Computed values

Al₃Ga₂Ta₆Zn (C2) by DFT-r2SCAN → formation energy -0.22 eV/atom
NbO₅V (P4/nmm) by DFT-PBEsol → bulk modulus 94 GPa
AlCuMg₂S₄ (I4̄2m) by DFT-PBEsol → formation energy -1.12 eV/atom
CaMgBiCl (R-3m) by PBEsol+D3(BJ) → elastic constant C13 28.78 GPa, elastic constant C33 72.59 GPa, elastic constant C44 29.67 GPa, Poisson's ratio (Hill average) 0.280
C₃Nb₂Ti (Immm) by DFT-HSE06 → calculated band gap 0.00 eV
PtS₆SnTi (R3), at 4 gigapascals by r2SCAN+D3(BJ) → lowest optical phonon at the zone centre (negative if imaginary) -59.95 cm⁻¹
Ga₂InN₆Sc₂Y (Cm), constrained to the YInSc₂Al₂N₆ lattice by DFT-r2SCAN → mean distance to the nearest neighbour 2.150 Å, mean distance from the Ga site to its 6 nearest neighbours 2.173 Å
CuGa₅Sc₃ (P6̄2m) by r2SCAN+D3(BJ) → volume 16.7 Å³/atom
AgCu₃Nb₂ (P6̄m2) by BLYP (remark: doubtful: it includes the strain energy of another functional's geometry) → formation energy 0.13 eV/atom
AlHf₂ (P6₃/mmc) by SevenNet-l3i5 (machine-learned potential) → bulk modulus 106 GPa
Ge₅Si₃ (P4̄3m) by HSE03 → calculated smallest direct gap 0.923 eV
InRuZr₂ (P4/mmm), at 8 gigapascals by DFT-PBEsol → lowest optical phonon at the zone centre (negative if imaginary) 96.34 cm⁻¹